Simulation summary

Q: What does HSE06 on r2SCAN geometries give for a Zn atom (bonded to 3 O; to 4 O without the defect; 1.79 Å from the defect) at an O vacancy (charge +2; the missing O was bonded to 1 Ga and 2 Zn; nearest metals Zn at 1.8 Å, Zn at 1.8 Å, Ga at 2.9 Å, Zn at 3.1 Å and Zn at 3.5 Å) in amorphous gallium zinc oxide with an atomic Ga:Zn ratio of 1:5 (remark: such values missed their lab check; a learned potential made the glass)?
A: The quadrupole coupling C_Q of ⁶⁷Zn is 58.0 MHz.

Q: What does DFT-r2SCAN give for a Zn atom (bonded to 4 O; 3.60 Å from the defect) at an O vacancy holding two H (charge 0; as two H on metals; the missing O was bonded to 1 Ga and 3 Zn; nearest metals Ga at 1.8 Å, Zn at 2.1 Å, Zn at 2.2 Å, Zn at 3.1 Å and Zn at 3.2 Å) in amorphous gallium zinc oxide with an atomic Ga:Zn ratio of 1:2 (remark: such values missed their lab check; a learned potential made the glass; includes a lasting rearrangement of the glass)?
A: The quadrupole coupling C_Q of ⁶⁷Zn is -17.0 MHz and the field-gradient asymmetry η is 0.34.

Q: What does r2SCAN with semicore states give for a Zn atom (bonded to 5 O at 1.96 to 2.22 Å) in amorphous indium zinc oxide with an atomic In:Zn ratio of 1:5 (defect-free, quenched sample 3) (remark: such values missed their lab check; a learned potential made the glass)?
A: The quadrupole coupling C_Q of ⁶⁷Zn is -22.6 MHz.

Q: What does LAK on r2SCAN geometries give for a Zn atom (bonded to 4 O; 3.98 Å from the defect) at an O vacancy holding one H (charge +1; as H on metal; the missing O was bonded to 4 Zn; nearest metals Zn at 1.9 Å, Zn at 2.0 Å, Zn at 2.1 Å, Zn at 2.7 Å and Zn at 3.4 Å) in amorphous indium zinc oxide with an atomic In:Zn ratio of 1:3 (remark: such values missed their lab check; a learned potential made the glass)?
A: The quadrupole coupling C_Q of ⁶⁷Zn is 26.2 MHz.

Q: What does HSE06 on r2SCAN geometries give for a Zn atom (bonded to 4 O; 2.97 Å from the defect) at interstitial H (charge +1; as a hydroxyl; nearest metals Zn at 2.4 Å, Zn at 2.5 Å, In at 2.7 Å, In at 2.7 Å and Zn at 3.0 Å) in amorphous In-Zn oxide (In:Zn = 1:2) (remark: such values missed their lab check; a learned potential made the glass; the sign means little, as η is near 1)?
A: The quadrupole coupling C_Q of ⁶⁷Zn is -22.7 MHz.

Q: What does DFT-r2SCAN give for a Zn atom (bonded to 5 O; 3.71 Å from the defect) at an O vacancy with one H 2.9 Å away (charge -1; as H on metal; the missing O was bonded to 1 Ga and 2 Zn; the metals nearest to the vacant site are Ga at 1.5 Å, Zn at 1.7 Å, Zn at 1.8 Å, Zn at 2.7 Å and Ga at 3.3 Å) in a-In–Ga–Zn–O with cation ratio In:Ga:Zn = 1:3:6 (remark: such values missed their lab check; a learned potential made the glass; metals trap two of the electrons, and in HSE06 such forms are almost never as stable as charge +1)?
A: The quadrupole coupling C_Q of ⁶⁷Zn is -6.0 MHz and the field-gradient asymmetry η is 0.70.